{"compound": "tetragonal BaMn2C2", "space_group": "I4/mmm", "system": "(100) surface plane, 8.9 Å thick film", "method": "PBEsol", "computed E_gap [eV]": 0.00}
{"compound": "monoclinic USb2O6", "space_group": "C2/m", "method": "HISS", "computed E_gap [eV]": 3.30}
{"compound": "LuVO3 perovskite", "system": "(100) surface plane, 8.3 Å thick film", "method": "HSEsol", "computed E_gap [eV]": 2.47}
{"compound": "rhombohedral CaLaPTe", "space_group": "R3m", "system": "(11-20) surface plane, 10.8 Å thick film", "method": "HSE06", "computed E_gap [eV]": 1.29}
{"compound": "monoclinic HgMg4SeTe4", "space_group": "Cm", "method": "LDA", "computed E_gap [eV]": 0.82}
{"compound": "triclinic ordered V6Mo0.5W0.5", "space_group": "P-1", "method": "r2SCAN", "computed E_gap [eV]": 0.00}
{"compound": "CsCl-type iron monosilicide", "system": "(110) surface plane, 13.5 Å thick film", "method": "HSE06", "computed E_gap [eV]": 0.00, "observed": "bulk FeSi (B20 (ε), P213): band gap 0.05 eV"}
{"compound": "orthorhombic Nb6Mo5Al", "space_group": "Immm", "system": "(001) surface plane, 6.8 Å thick film", "method": "HSE06", "computed E_gap [eV]": 0.00}
{"compound": "tetragonal HfTaSe", "space_group": "P4/nmm", "system": "atomically thin sheet, layer count 2", "method": "r²SCAN+D3(BJ)", "computed E_gap [eV]": 0.00}
{"compound": "cubic LaAgZn2", "space_group": "Fm-3m", "method": "r²SCAN+SOC", "computed E_gap [eV]": 0.00}
{"compound": "monoclinic Cd2Mg3ZnO6", "space_group": "Cm", "method": "CAM-B3LYP", "computed E_gap [eV]": 5.99}
{"compound": "rhombohedral Sn3TeSe8", "space_group": "R-3m", "system": "atomically thin sheet, 1L", "method": "r2SCAN", "computed E_gap [eV]": 0.58}